* cubic iridium oxide in Pa-3, P atom occupying an O lattice site (PO), 12.5% P: PBEsol (remark: doubtful) density of states within about 0.4 eV of the Fermi energy 0.462 states/eV per atom
* tetragonal Zr₂CN in P4/mmm, neutral missing Zr atom (VZr) (next to 2 C and 4 N), 32-atom cell: PBE density of states within about 0.4 eV of the Fermi energy 0.206 states/eV per atom
* cubic HgBa in Pm-3m, neutral missing Ba atom (VBa), 32-atom cell: r²SCAN density of states within about 0.4 eV of the Fermi energy 0.808 states/eV per atom
* CaNi4PbSi2 in P-6m2, Pt substituting for Ni (7-fold site), 1 in 16: PBE density of states within about 0.4 eV of the Fermi energy 0.576 states/eV per atom
* tetragonal ZrHf₂CN₂ in I4/mmm, Mo atom occupying a Zr lattice site (MoZr), 1 in 5: r2SCAN+SOC density of states within about 0.4 eV of the Fermi energy 0.241 states/eV per atom
* monoclinic Al₆NbTi in C2/m, neutral missing Al atom (VAl) (next to 8 Al, 2 Nb and 2 Ti), 24-atom cell: PBEsol density of states within about 0.4 eV of the Fermi energy 0.489 states/eV per atom
* monoclinic VMo₂TiTe₈ in Pm: LDA density of states within about 0.4 eV of the Fermi energy 0.531 states/eV per atom
* cubic lanthanum hexaboride in Pm-3m, neutral interstitial H atom (Hᵢ), 28-atom cell: PBE density of states within about 0.4 eV of the Fermi energy 0.126 states/eV per atom
* TiHfCN in P4/mmm, neutral N-on-C antisite, under -1% of biaxial strain in the (001) plane (on the ordered crystal's own axes), 32-atom cell: PBE density of states within about 0.4 eV of the Fermi energy 0.284 states/eV per atom
* trigonal Sn₂CuAu in P3m1, Bi atom occupying a Sn lattice site (BiSn) (site 2 of 6), 16.7% Bi: PBEsol (remark: doubtful) density of states within about 0.4 eV of the Fermi energy 0.371 states/eV per atom
* trigonal magnesium plumbide in P-3m1, neutral Mg antisite on the Pb site (MgPb), 27-atom cell: PBEsol density of states within about 0.4 eV of the Fermi energy 0.416 states/eV per atom
* trigonal ordered SnSSe₀.₅Te₀.₅ in P3m1: PBEsol+D3(BJ) density of states within about 0.4 eV of the Fermi energy 0.251 states/eV per atom
* Ti₃S₅Se, neutral missing S atom (VS) (site 2 of 5) in a sheet, 27-atom cell: RPBE density of states within about 0.4 eV of the Fermi energy 0.352 states/eV per atom
* trigonal Ge₃C in P3m1, Bi atom occupying a Ge lattice site (BiGe) (site 6 of 6), 1 in 24: LDA density of states within about 0.4 eV of the Fermi energy 0.241 states/eV per atom
* hexagonal W₃Nb₂C₂N₃ in P-6m2: PBE density of states within about 0.4 eV of the Fermi energy 0.297 states/eV per atom
* cubic Co₇Ti₄Ge₆ in Im-3m, neutral missing Ti atom (VTi), 34-atom cell: PBEsol density of states within about 0.4 eV of the Fermi energy 0.627 states/eV per atom
* hexagonal MoNbSe₄ in P-6m2: GFN1-xTB (tight binding) (remark: doubtful: it relaxed to a cell whose proportions differ from the given one's by over 8%) density of states within about 0.4 eV of the Fermi energy 0.553 states/eV per atom
* Ba2CuO2Se in P4/mmm, P substituting for O, 1 in 8: PBE (remark: doubtful) density of states within about 0.4 eV of the Fermi energy 0.340 states/eV per atom
* hexagonal Pd₅Sr in P6/mmm: r2SCAN+rVV10 density of states within about 0.4 eV of the Fermi energy 0.789 states/eV per atom
* trigonal TaSiC₂ in P3m1: r²SCAN density of states within about 0.4 eV of the Fermi energy 0.215 states/eV per atom
* tetragonal CuAuTi₂Si₄ in P-4m2, Hf atom occupying a Ti lattice site (HfTi), 1 in 8: PBE density of states within about 0.4 eV of the Fermi energy 0.431 states/eV per atom
* hexagonal molybdenum mononitride in P6₃/mmc, neutral interstitial O atom (Oᵢ), 32-atom cell: PBEsol density of states within about 0.4 eV of the Fermi energy 0.362 states/eV per atom
* Zr4CN3 in R-3m: PBEsol density of states within about 0.4 eV of the Fermi energy 0.275 states/eV per atom
* cubic ordered Cd₀.₇₅Hg₀.₂₅Te in Pm-3m: PBEsol (remark: doubtful) density of states within about 0.4 eV of the Fermi energy 0.389 states/eV per atom